When a neutral Sn vacancy in RaB2SnO6 in R-3 (40-atom cell) is calculated with DFT (PBEsol), the net spin moment of the cell is 4 μB and the largest spin moment on one atom is 0.319 μB.
When the (010) surface of FePt$_3$Ni$_4$ in Immm (5.6 Å film) is calculated with SevenNet-0 (machine-learned potential), the surface energy is 1.87 J/m2.
When CoPdZn6 in P4/mmm is calculated with r²SCAN+rVV10, the density of states within about 0.4 eV of the Fermi level is 0.474 states/eV per atom.
We ran DFT-LDA on a Hf$_\text{Ti}$ center (14-fold site) in ordered TiPtCuIn$_{0.5}$Al$_{0.5}$ in P$\bar{4}$m2 (1 in 8) (remark: doubtful: it includes the strain energy of another functional's geometry) and found that its substitution energy is -0.30 eV.